| formula | space group | system | theory | remark | result |
|---|---|---|---|---|---|
| GaAs | F-43m, No. 216 | in compression along [100], other stresses relaxed | DFT-r2SCAN | - | transverse strain (along [010], at 24% compressive strain) 10.1 %; transverse strain (along [010], at 26% compressive strain) 11.0 %; transverse strain (along [010], at 28% compressive strain) 12.0 % |
| MgAlSi | Pnma, No. 62 | - | RPBE + Boltzmann transport | the same calculation in r2SCAN missed its lab check | electron mean free path at 295 K, as ρλ over the phonon-limited resistivity (along a) 10.1 nm; electron mean free path at 295 K, as ρλ over the phonon-limited resistivity (along b) 11.6 nm; electron mean free path at 295 K, as ρλ over the phonon-limited resistivity (along c) 11.2 nm; current-weighted electron mean free path at 295 K (along a) 11.0 nm; current-weighted electron mean free path at 295 K (along b) 12.3 nm; current-weighted electron mean free path at 295 K (along c) 12.3 nm |
| Ru thermal ALD on the Ru(10-15) surface with Ru(acac)3 as the precursor and Al(CH3)3 as the co-reactant | - | doses: 10 Pa for 2 s then 100 Pa for 10 s, with 5 s purges, acac: acetylacetonate | a mean-field microkinetic model on r2SCAN+rVV10//rev-vdW-DF2 (worse than guessing on published processes) | this model missed its lab check; every site acts as a step edge in the model; the precursor already loosens a ligand as it lands; the model has no sink for the precursor's carbon, so any that stays limits growth; no growth of Ru, with solid C favoured; that may be false, as this functional puts deposition too far uphill | net Ru growth per cycle (100 °C) 0.00 atoms/nm²; net Ru growth per cycle (200 °C) 0.00 atoms/nm²; net Ru growth per cycle (300 °C) 0.00 atoms/nm²; net Ru growth per cycle (400 °C) 0.00 atoms/nm² |
| F solute atom in the Σ7 (321)/[-111] symmetric tilt GB in face-centred cubic Rh | - | substituting on the most compressed Rh site, one solute atom per 0.81 nm² | DFT-r2SCAN | this method missed its lab check | segregation energy from a substitutional site in bulk Rh (negative if bound) -0.18 eV |
| m-ZrO2 | - | As on the Zr site (As_Zr), charge 0, spin 1/2, about C1 symmetry, nucleus: O with 1 As at 1.79 Å and 2 Zr at 2.14 to 2.16 Å, 1.79 Å from the atom with the most spin | r2SCAN on HSE06 geometries | this charge is never the stable one | quadrupole coupling eQVzz/h of ¹⁷O -5.32 MHz; net spin on the atom (in its Voronoi cell) 0.035 electrons |
| CH3F* → CH3* + F* on Cu(111) | - | - | harmonic transition-state theory on RPBE//rev-vdW-DF2 | - | log10 of the backward rate constant in s⁻¹ (300 °C, per site at unit coverages) 3.6; log10 of the reaction probability per collision from the gas (300 °C) -14.1 |
| amorphous InGaZnO4 of low density (5.53 g/cm³) | - | In atom (neighbours O at 2.07, 2.11, 2.13, 2.15 and 2.23 Å; nearest metal Ga at 3.20 Å; 2.54 Å from the defect) at an O vacancy (charge +1; the missing O was bonded to 3 In and 1 Ga; nearest metals Ga at 1.8 Å, In at 2.3 Å, In at 2.5 Å, In at 2.7 Å and Ga at 3.3 Å) | LAK on r2SCAN geometries | not checked against measurements; a learned potential made the glass; the isotropic part lacks core polarization; this form is never the stable one in HSE06 | isotropic ¹¹⁵In hyperfine coupling 27.0 MHz; principal ¹¹⁵In hyperfine value (smallest in size) 24.7 MHz; principal ¹¹⁵In hyperfine value (middle in size) 25.1 MHz; principal ¹¹⁵In hyperfine value (largest in size) 31.3 MHz |
| Si(100)(2×1) with 0.5 ML OH and 0.5 ML H paired on each dimer, with OH confined to one side of the row | - | O atom (in CH2O2; bonded to H and C) of reacted HCOOH (inserted into a surface Si-Si bond), coverage 0.85 per nm² | r2SCAN on r2SCAN+rVV10 geometries | other products may be lower | Bader charge of O (ground state) -1.18 e; Bader charge of O (with the core hole, counting its charge) -0.72 e; adsorbate's gain of Bader electrons with the core hole (which overstates the charge transfer) 0.26 |
| amorphous indium zinc oxide with an atomic In:Zn ratio of 1:1 | - | In atom (bonded to 5 O and 1 H; to 6 O without the defect; 2.12 Å from the defect) at an O vacancy holding one H (charge +1; as H on metal; the missing O was bonded to 2 In and 1 Zn; nearest metals Zn at 1.9 Å, In at 1.9 Å, In at 2.1 Å, Zn at 3.4 Å and Zn at 3.5 Å) | LAK on r2SCAN geometries | such values missed their lab check, which had only other elements; a learned potential made the glass | quadrupole coupling C_Q of ¹¹⁵In 256 MHz |
| CH3C* → CH2C* + H* on Co(0001) | - | - | optB88-vdW//rev-vdW-DF2 | not checked against measurements | reaction energy (each species adsorbed separately) 0.21 eV |
| alpha-quartz SiO2 | P3221 | interstitial B, charge +3, C2 symmetry, local vibrational mode: the 3rd highest of 4, in a phonon gap | PBEsol at r2SCAN's lattice | its lab check passed, but had no case like this | harmonic wavenumber 916 cm-1 |
| interstitial Cl in a stack of amorphous HfO2 between TiN(001) electrodes with 5.2 more O per nm² | - | 2.3 Å from the electrode's outer plane at interface 1, 8.6×10¹³ per cm² | DFT-PBEsol | one site in one model; the defect moves or rebonds away from this site; includes a wider rearrangement of the stack; not checked against measurements | formation energy at the electrode's Fermi level (against Cl2 molecules) 0.32 eV |
| a shorted capacitor of wurtzite Al0.67Sc0.33N (0001) between N-ended TaN(111) electrodes | - | 8 cation planes thick, ordered alloy with zigzag chains of the rarer cation, rock-salt TaN strained to fit the film, abrupt single-domain model | TASK on r2SCAN+rVV10 geometries | not checked against measurements; the electrode is strained by up to 5.4%; an electrode reconstructed | out-of-plane electric field in the film (negative if it opposes the polarization) 0.0 MV/cm |
| the aqueous cleavage of the Si-N bond of Si(NH2)2F-NHSiH3 (a cluster model of silicon nitride) by OH⁻ | - | 4 further explicit waters, etchant at 1 mol/L, an alternative to the lowest path found, associative path | LC-ωPBE-D3(BJ)/SMD//B3LYP-D4 | this method missed its lab check; ωB97M-V's Si-N barriers are far below those from measured etch rates | Gibbs energy barrier at 25 °C (largest rise from the reactants or any minimum reached first) 59.8 kJ/mol |
| N3≡Si• dangling bond near the Si3N4/GaN polar-face interfaces | - | 1.0 Å into the amorphous Si3N4 from interface 2, the N face, (000-1), of GaN against Si3N4, total charge 0, reaction: Si• + H2O → Si-OH + H | LC-ωPBE | one path at one site in one model; the released atom ends up bonded, not free; not checked against measurements | forward barrier 0.63 eV |
| rhombohedral BaTiO3 | R3m | Ge on Ba's site | DFT-HSE06 | a further charge may be stable | highest stable charge 2 e; lowest stable charge 0.00 e |
| alpha-SnO | P4/nmm | interstitial Mg | DD-RSH-CAM | a lower state may be missing; a further charge may be stable; this method missed its lab check | lowest stable charge 0.00 e |
| rupture of the silicon–oxygen bond of the low-k organosilicate model compound Si(CH3)(OH)2-OSi(OH)3 by HF in an aqueous medium | - | 3 further explicit waters, etchant at 1 mol/L, associative path | ωB97M-V/SMD//B3LYP-D4 | this method missed its lab check | Gibbs energy barrier at 25 °C (largest rise from the reactants or any minimum reached first) 75.2 kJ/mol; log10 of the Eyring rate per bond in s⁻¹ (25 °C, 1 mol/L of etchant) -0.4; log10 of the second-order Eyring rate constant per bond in L mol⁻¹ s⁻¹ (25 °C, dilute limit) -0.4 |
| reactant complex of the gas-phase ligand exchange Rh(Me-amd)(CO)2 + BH3 → RhH(CO)2 + BH2N(C(CH3)(NCH3))(CH3) | - | singlet; Me-amd: N,N'-dimethylacetamidinate | ωB97X-D3(BJ) | - | B-N distance (bond that the reaction forms) 1.64 Å; B-N Mayer bond order (bond that the reaction forms) 0.67 |
| Al2O3 | - | aluminum recoil atom, corundum structure, bonded to 6 O, 190-atom cell at 0 K, kicked about 3° off [0001], 46° from pointing at a bonded neighbour, on a line that passes 0.1 Å from the Al atom 2.6 Å ahead | r2SCAN molecular dynamics | this method missed its lab check in oxides | threshold displacement energy (for any lasting damage) 26.0 eV |
| tetragonal (P42/nmc) HfO2 with Y on 12.5% of the cation sites, Ti on 6.25% of the cation sites and compensating vacancies on 3.12% of the O sites | - | stress-free, one quasi-random Hf26Y4Ti2O62 cell | r2SCAN+rVV10 | the tetragonal cell is distorted, and is tetragonal only on average | effective coordination number of Y 7.7; mean bond length of Y 2.315 Å; effective coordination number of Hf 6.7; mean bond length of Hf 2.135 Å; effective coordination number of Ti 4.6; mean bond length of Ti 1.910 Å |
| elementary step CH3CCC(CH3)O* → CH3CCCCH3* + O* at the Al/Rh-terminated (110) surface of RhAl | - | - | RPBE//rev-vdW-DF2 | not checked against measurements | reaction energy (each species adsorbed separately) 0.40 eV |
| a 4-atom Cu cluster on monolayer WS2 | - | lowest form found, unreacted with the surface | DFT-PBEsol | the same calculation in r2SCAN+rVV10 missed its lab check | binding energy per atom against isolated adatoms (positive if bound) 0.80 eV; energy to detach one atom as an isolated adatom 1.34 eV; energy per atom relative to the bulk metal 1.76 eV; binding energy per atom against free atoms (positive if bound) 2.32 eV; energy to split into adsorbed clusters of 2 and 2 atoms 1.45 eV |
| isolated slab with 2 metal-atom layers built from bulk antipolar Pbca HfO2 in the (100) orientation | - | indexed on a 10.0 × 5.2 × 5.0 Å cell, bare | r2SCAN+rVV10 | not checked against measurements | surface energy (mean of both faces) 2.19 J/m²; energy relative to the bulk monoclinic (P21/c) phase 1820.0 meV per cation; energy of the crystal that it was cut from relative to the bulk monoclinic (P21/c) phase 24.0 meV per cation; magnitude of the difference between its faces' vacuum levels 0.00 eV |
| the gas-phase dissociative electron attachment e⁻ + PtO(OH)2 → PtO(OH)⁻ + OH | - | - | B2GP-PLYP-D3(BJ)//ωB97X-D3(BJ) | not checked against measurements | thermochemical threshold energy at 0 K -0.33 eV |
| GaN(10-10) with coadsorbed NH2 (one on each surface Ga) and H (one on each surface N) | - | etch step *NH + HCl(g) → Cl (on 1 Ga) + *NH-H (HCl splitting its H-Cl bond), 0.99 nm² cell | HSE06-D3(BJ)//r2SCAN+rVV10 | the saddle covers only a later part of the step | calculated gap of the thin slab with its surface states (at the transition state) 3.58 eV |
| gas-phase dissociative electron attachment e⁻ + BMe2(CH2tBu) → BMe(CH2tBu)⁻ + CH3 | - | - | B2GP-PLYP-D3(BJ)//ωB97X-D3(BJ) | not checked against measurements | thermochemical threshold energy at 0 K 4.10 eV |
| B32 LiAl(110) with a flat, clean surface | - | primitive surface cell | LAK + Boltzmann transport | the same calculation in r2SCAN missed its lab check on pure metals | diffuseness 1 - p of electron scattering (share of drift momentum lost, 0 if specular) 0.614; added resistivity times thickness per surface of a thick film (averaged over current directions) 62.03 μΩ cm nm; added resistivity times thickness per surface of a thick film (current along [1-10]) 40.45 μΩ cm nm; added resistivity times thickness per surface of a thick film (current along [001]) 84.28 μΩ cm nm; diffuseness 1 - p of electron scattering (share of drift momentum lost, 0 if specular) (before relaxation) 0.598; added resistivity times thickness per surface of a thick film (if it were fully diffuse) 101.08 μΩ cm nm |
| Hg | Im-3m | r2SCAN structure | r2SCAN + spin-orbit coupling + Boltzmann transport with a constant mean free path | the same calculation in r2SCAN missed its lab check; the lattice has imaginary phonons at 295 K in one or more functionals | ordinary weak-field Hall coefficient at 295 K (negative if electron-like) -7.31 ×10⁻¹⁰ m³/C |
| reaction of the OH⁻ anion with Sn(OH)3–OSn(OH)3 (model compound for SnO2) that cleaves the Sn–O linkage in water | - | 3 further explicit waters, etchant at 1 mol/L, hydrolysis | PBE0-D3(BJ)/SMD//B3LYP-D4 | this method missed its lab check; includes the metal's uptake of water; the metal may hold too few waters; forms with a further bridge, which can be much lower, were left out | Gibbs energy of the reactant complex relative to the separated reactants (25 °C) -110.9 kJ/mol; Gibbs energy of the transition state relative to the separated reactants (Sn-O breaks, 25 °C) -72.0 kJ/mol; Gibbs energy of the product complex relative to the separated reactants (25 °C) -81.5 kJ/mol |
| wurtzite GaN with Mg on 4.17% of the cation sites and Nb on 2.08% of the cation sites | - | stress-free, one quasi-random Ga45Mg2NbN48 cell, single domain | DFT-r2SCAN | the same calculation in r2SCAN+rVV10 missed its lab check | piezoelectric constant d33 2.9 pm/V; piezoelectric constant d31 -1.4 pm/V; piezoelectric constant d15 -2.9 pm/V; piezoelectric constant d33,f of a clamped film (along c) 2.13 pm/V |
| SiO2/Si0.75Ge0.25(110) strained to Si | - | model's only Si atom bonded to three Ge and one Si in the Si0.75Ge0.25 in a stack | PBEsol on HSE06 geometries | atoms' shifts narrowly missed their lab check; one small model of the interface; the frozen core made Si's shifts 12% too large in test molecules | initial-state Si 2p binding-energy shift (relative to the mean line inside the Si0.75Ge0.25) 0.07 eV |